Compound	Symmetry	Theory	Result
gadolinium tungstate	Pbcn, No. 60	r2SCAN	root-mean-square displacement of gadolinium atoms along a at 298 K 0.114 angstrom; u_rms(Gd) along b at 298 K 0.106 angstrom; u_rms,∥c(Gd, 298 K) 0.107 angstrom; root-mean-square displacement of tungsten atoms along a at 298 K 0.122 angstrom; u_rms(W) along b at 298 K 0.121 angstrom; u_rms,∥c(W, 298 K) 0.118 angstrom
SrBiMnFeO6	R3, No. 146	r2SCAN+U	u_rms,∥c(Fe, 298 K) 0.065 angstrom; rms thermal displacement of Fe atoms normal to the c axis at 298 K 0.064 angstrom; u_rms,∥c(O, 298 K) 0.082 angstrom; rms thermal displacement of O atoms normal to the c axis at 298 K 0.082 angstrom
neodymium metaphosphate	C2221, No. 20	r2SCAN	root-mean-square displacement of neodymium atoms along a at 298 K 0.071 angstrom; u_rms(Nd) along b at 298 K 0.074 angstrom; u_rms,∥c(Nd, 298 K) 0.077 angstrom; root-mean-square displacement of phosphorus atoms along a at 298 K 0.076 angstrom; u_rms(P) along b at 298 K 0.083 angstrom; u_rms,∥c(P, 298 K) 0.094 angstrom
NaPb2LaS4	I4/mmm, No. 139	r2SCAN+rVV10	u_rms,∥c(S, 298 K) 0.107 angstrom; rms thermal displacement of S atoms normal to the c axis at 298 K 0.105 angstrom
BaNiAtO6	C2, No. 5	r2SCAN+U	root-mean-square displacement of astatine atoms along a at 298 K 0.066 angstrom; u_rms(At) along b at 298 K 0.066 angstrom; u_rms,∥c(At, 298 K) 0.079 angstrom; root-mean-square displacement of oxygen atoms along a at 298 K 0.098 angstrom; u_rms(O) along b at 298 K 0.099 angstrom; u_rms,∥c(O, 298 K) 0.106 angstrom
Ca3YTi4O12	Pm	r2SCAN+U	root-mean-square displacement of titanium atoms along a at 298 K 0.061 angstrom; u_rms(Ti) along b at 298 K 0.057 angstrom; u_rms,∥c(Ti, 298 K) 0.062 angstrom; root-mean-square displacement of oxygen atoms along a at 298 K 0.076 angstrom; u_rms(O) along b at 298 K 0.077 angstrom; u_rms,∥c(O, 298 K) 0.076 angstrom
BaAg2SiSe3S	P1, No. 1	r2SCAN+rVV10	root-mean-square displacement of sulfur atoms along a at 298 K 0.098 angstrom; u_rms(S) along b at 298 K 0.126 angstrom; u_rms,∥c(S, 298 K) 0.116 angstrom
SrSi7P10	P1	r2SCAN	root-mean-square displacement of strontium atoms along a at 298 K 0.173 angstrom; u_rms(Sr) along b at 298 K 0.157 angstrom; u_rms,∥c(Sr, 298 K) 0.183 angstrom; root-mean-square displacement of silicon atoms along a at 298 K 0.082 angstrom; u_rms(Si) along b at 298 K 0.083 angstrom; u_rms,∥c(Si, 298 K) 0.083 angstrom
BaTiIrO6	P312, No. 149	r2SCAN	u_rms,∥c(Ba, 298 K) 0.081 angstrom; rms thermal displacement of Ba atoms normal to the c axis at 298 K 0.112 angstrom; u_rms,∥c(Ti, 298 K) 0.119 angstrom; rms thermal displacement of Ti atoms normal to the c axis at 298 K 0.079 angstrom; u_rms,∥c(Ir, 298 K) 0.090 angstrom; rms thermal displacement of Ir atoms normal to the c axis at 298 K 0.070 angstrom
C2H8Cl2MnN4O2	Iba2, No. 45	r2SCAN+rVV10	root-mean-square displacement of oxygen atoms along a at 298 K 0.129 angstrom; u_rms(O) along b at 298 K 0.115 angstrom; u_rms,∥c(O, 298 K) 0.193 angstrom; root-mean-square displacement of nitrogen atoms along a at 298 K 0.158 angstrom; u_rms(N) along b at 298 K 0.147 angstrom; u_rms,∥c(N, 298 K) 0.216 angstrom
BaAg2GeTe3Se	P1, No. 1	r2SCAN+rVV10	root-mean-square displacement of silver atoms along a at 298 K 0.237 angstrom; u_rms(Ag) along b at 298 K 0.227 angstrom; u_rms,∥c(Ag, 298 K) 0.326 angstrom; root-mean-square displacement of barium atoms along a at 298 K 0.147 angstrom; u_rms(Ba) along b at 298 K 0.132 angstrom; u_rms,∥c(Ba, 298 K) 0.129 angstrom
BiAlO3	Pmc21, No. 26	r2SCAN	root-mean-square displacement of bismuth atoms along a at 298 K 0.081 angstrom; u_rms(Bi) along b at 298 K 0.087 angstrom; u_rms,∥c(Bi, 298 K) 0.065 angstrom; root-mean-square displacement of aluminum atoms along a at 298 K 0.060 angstrom; u_rms(Al) along b at 298 K 0.067 angstrom; u_rms,∥c(Al, 298 K) 0.069 angstrom
BaPd(SeO3)2	C2/c, No. 15	r2SCAN	root-mean-square displacement of barium atoms along a at 298 K 0.125 angstrom; u_rms(Ba) along b at 298 K 0.122 angstrom; u_rms,∥c(Ba, 298 K) 0.101 angstrom; root-mean-square displacement of palladium atoms along a at 298 K 0.129 angstrom; u_rms(Pd) along b at 298 K 0.090 angstrom; u_rms,∥c(Pd, 298 K) 0.102 angstrom
Mg2MnTe3	Cc	r2SCAN+rVV10	root-mean-square displacement of magnesium atoms along a at 298 K 0.144 angstrom; u_rms(Mg) along b at 298 K 0.143 angstrom; u_rms,∥c(Mg, 298 K) 0.144 angstrom; root-mean-square displacement of manganese atoms along a at 298 K 0.140 angstrom; u_rms(Mn) along b at 298 K 0.139 angstrom; u_rms,∥c(Mn, 298 K) 0.141 angstrom
silver(II) hexafluoroantimonate	P-1, No. 2	r2SCAN+rVV10	root-mean-square displacement of silver atoms along a at 298 K 0.124 angstrom; u_rms(Ag) along b at 298 K 0.114 angstrom; u_rms,∥c(Ag, 298 K) 0.129 angstrom; root-mean-square displacement of antimony atoms along a at 298 K 0.124 angstrom; u_rms(Sb) along b at 298 K 0.114 angstrom; u_rms,∥c(Sb, 298 K) 0.111 angstrom
barium vanadium trisulfide	Cc, No. 9	r2SCAN	root-mean-square displacement of sulfur atoms along a at 298 K 0.117 angstrom; u_rms(S) along b at 298 K 0.119 angstrom; u_rms,∥c(S, 298 K) 0.110 angstrom